Calculated properties

| formula | space group | case | theory | remark | result |
|---|---|---|---|---|---|
| trigonal Al3DyCl12 | P3112, #151 | - | r²SCAN and r²SCAN+rVV10 | signs depend on the cell's orientation | lattice contribution to the linear electro-optic coefficient r41 0.27 pm/V; lattice contribution to the linear electro-optic coefficient r22 0.08 pm/V |
| trigonal Mo2Te3Se | P3m1, #156 | valence-band holes | HSE06 + spin-orbit coupling | - | maximum power factor per unit relaxation time (PF/τ) at 300 K 8.2 ×10¹⁰ W/(m K² s); maximum power factor per unit relaxation time (PF/τ) at 600 K 16 ×10¹⁰ W/(m K² s); maximum power factor per unit relaxation time (PF/τ) at 900 K 24 ×10¹⁰ W/(m K² s) |
| cubic copper(III) fluoride | Im-3, #204 | - | r²SCAN and HSE06 | - | ε(0) 6.9 |
| hexagonal AlNiY3S7 | P63, #173 | - | DFT-r2SCAN | - | nearest-neighbour bond length d(Al–S) 2.23 Å; nearest-neighbour bond length d(Ni–S) 2.42 Å; nearest-neighbour bond length d(Y–S) 2.75 Å |